DFT results

When Hf_Zr (site 1 of 2) in Ta4Zr3C7 in C2/m (1 out of 9) is calculated with HSE06 hybrid DFT, the substitution energy is -0.1 eV.
When a neutral Si interstitial in Ge3Si in I-42d (64-atom cell, Ge-rich) is calculated with HSE06 hybrid DFT (remark: doubtful: it includes the strain energy of another functional's geometry), the E_form is 4.7 eV.
We ran HSE06 hybrid DFT on MoHfAs in P-62m and found that its theoretical Eg is 0.0 eV.
We ran GGA-PBEsol on FeIn2Se4 in I-42m and found that its magnetic moment is 0.6 Bohr magnetons per atom.
When V_Hf^× in SnHf4Ge in P4/mcc (vs. pure elements, 24 atoms/cell) is calculated with r²SCAN+SOC (remark: doubtful: it includes the strain energy of another functional's geometry), the E_form is 3.8 eV.
We ran GGA-PBEsol on V_Rb^× in KRbSb2S4 in C2 (32-atom supercell) and found that its theoretical widest DOS gap near the Fermi level EF is 1.500 eV and its theoretical electronic gap between occupied and empty levels is 0.000 eV.
When the (110) surface of GaPtGe in F-43m (10.5 Å thick film) is calculated with DFT-LDA (remark: doubtful: it includes the strain energy of another functional's geometry), the surface energy per unit area is 1.3 J m⁻².
When a sheet of MgPbBr4 in P2/m (1 layer) is calculated with r²SCAN+rVV10, the IP is 6.9 eV.
We ran PET-OMat-S (machine-learned potential) on Cd substituting for In (5-fold site) in BaIrPdIn2 in Cmme (1 in 12) and found that its substitution energy is 0.5 eV.
We ran LDA+U on a sheet of Sn2NiF6 in P-3 (1 layer) and found that its theoretical Eg is 3.3 eV.
We ran r²SCAN+D3(BJ) on SnTiNb2S8 in Cm and found that its volume is 20 Å³ per atom.
When MnCuCs2I5Cl in Fmm2 is calculated with LDA+U, the theoretical Eg is 0.2 eV.